DFT results

We ran DFT (r2SCAN) on Al2 Ni1 Pd5 [Pbam] and found that its dNN(Ni–Pd) is 2.54 angstrom and its dNN(Pd–Al) is 2.58 angstrom.
When N4 Ra4 U1 [C2/m] is calculated with r2SCAN+rVV10, the dNN(U–N) is 2.01 angstrom and the dNN(Ra–N) is 2.69 angstrom.